Computed values

| Formula | Symmetry | Method | Transverse sound velocity v$_{t}$ of the polycrystalline aggregate [km/s] | θ$_{D}$^el [K] |
|---|---|---|---|---|
| trigonal BAl$_{2}$PAs$_{2}$ | P3m1, No. 156 | PBEsol | 3.791 | 469.8 |
| orthorhombic Li$_{5}$Mg$_{3}$ | Cmmm, No. 65 | PBE | 3.113 | 379.8 |
| rhombohedral ZrV$_{2}$B$_{6}$ | R$\bar{3}$m, No. 166 | PET-OMAD-S (machine-learned potential) | 6.185 | 989.6 |
| Hf3NbC4 | Pm-3m | PBEsol | 4.177 | 601.8 |